Relaxed structures from a DFT study of a free-standing (011) film of 10 cation layers cut from polar orthorhombic (Pca21) ZrO2; polar axis c, bare

They can include metastable forms, forms that only their symmetry keeps from distorting, and reference structures, such as a clean host or a free molecule. Many lattices were held, and may come from another functional. Learned potentials proposed many of the starting structures, and made any amorphous part.

A film (40 O and 20 Zr atoms), relaxed in r2SCAN+rVV10:
60
Lattice="5.2732 0 0 0 7.1749 0 0 0 30.7" pbc="T T F"
O 0.26 1.576 7.042
O 2.718 1.576 6.979
O 0.26 5.163 7.042
O 2.718 5.164 6.979
Zr 1.572 3.369 7.374
Zr 1.572 6.957 7.374
Zr 4.147 1.576 8.512
Zr 4.147 5.163 8.512
O 3.005 3.37 8.792
O 3.005 6.957 8.792
O 0.274 3.369 8.926
O 0.274 6.956 8.926
O 4.509 1.575 10.665
O 4.509 5.163 10.665
O 1.781 1.574 10.801
O 1.781 5.162 10.801
Zr 0.747 3.368 11.01
Zr 0.747 6.956 11.01
Zr 3.277 1.575 12.311
Zr 3.277 5.162 12.311
O 2.229 3.368 12.532
O 2.229 6.956 12.532
O 4.775 3.368 12.618
O 4.775 6.955 12.618
O 3.814 1.574 14.384
O 3.814 5.161 14.384
O 1.096 1.572 14.482
O 1.096 5.16 14.482
Zr 0.06 3.366 14.678
Zr 0.06 6.953 14.679
Zr 2.584 1.573 16.02
Zr 2.584 5.16 16.02
O 1.548 3.366 16.216
O 1.548 6.954 16.216
O 4.103 3.365 16.315
O 4.103 6.953 16.315
O 3.139 1.572 18.081
O 3.139 5.16 18.081
O 0.412 1.571 18.167
O 0.412 5.158 18.167
Zr 4.637 3.364 18.389
Zr 4.637 6.952 18.389
Zr 1.894 1.571 19.689
Zr 1.894 5.159 19.689
O 0.859 3.365 19.898
O 0.859 6.952 19.898
O 3.404 3.364 20.035
O 3.404 6.952 20.035
O 2.363 1.571 21.774
O 2.363 5.159 21.774
O 4.905 1.571 21.908
O 4.905 5.158 21.908
Zr 3.764 3.365 22.188
Zr 3.764 6.952 22.188
Zr 1.064 1.571 23.325
Zr 1.065 5.158 23.325
O 2.377 3.365 23.657
O 5.192 3.364 23.721
O 2.377 6.952 23.657
O 5.192 6.952 23.721

A film (40 O and 20 Zr atoms), relaxed in r2SCAN+rVV10:
60
Lattice="5.2732 0 0 0 7.1749 0 0 0 31.5" pbc="T T F"
O 0.078 1.293 7.001
O 3.763 5.102 7.72
Zr 4.724 3.096 7.759
Zr 5.191 6.67 7.849
O 2.925 2.33 7.855
O 0.993 4.913 7.99
O 1.343 0 9.315
Zr 2.513 5.356 9.382
O 3.977 7.105 9.38
O 4.682 2.756 9.677
Zr 2.634 1.673 9.752
O 1.996 3.521 10.124
O 3.984 5.171 11.044
O 1.344 5.546 11.337
Zr 5.181 7.086 11.264
Zr 0.265 3.681 11.399
O 3.537 1.144 11.545
O 1.021 1.605 11.558
O 4.19 3.383 12.958
Zr 2.896 5.305 13.003
O 1.524 3.661 13.127
Zr 2.567 1.811 13.249
O 4.669 6.507 13.167
O 1.984 7 13.602
O 3.887 1.574 14.798
O 1.232 1.848 14.942
Zr 5.18 3.491 14.899
O 3.438 4.782 14.948
Zr 0.227 7.151 15.023
O 0.832 5.187 15.392
O 4.222 6.955 16.623
O 1.581 0.024 16.714
Zr 2.863 1.67 16.72
O 4.572 3.011 16.795
Zr 2.582 5.358 16.76
O 1.936 3.396 17.169
O 3.857 5.177 18.402
O 1.238 5.408 18.532
O 3.446 1.155 18.612
Zr 0.177 3.591 18.609
Zr 5.19 7.032 18.62
O 0.825 1.622 18.917
O 4.119 3.35 20.183
Zr 2.798 5.28 20.249
Zr 2.488 1.776 20.344
O 1.478 3.624 20.361
O 4.545 6.517 20.476
O 1.839 6.986 20.717
O 3.817 1.515 21.911
O 1.25 1.829 22.201
Zr 5.093 3.402 22.168
O 3.378 4.736 22.183
Zr 0.075 7.171 22.432
O 0.765 5.189 22.606
Zr 2.756 1.706 23.753
Zr 2.421 5.344 23.821
O 4.536 2.736 23.909
O 3.925 6.907 23.854
O 1.447 0.029 24.051
O 2.095 3.498 24.499
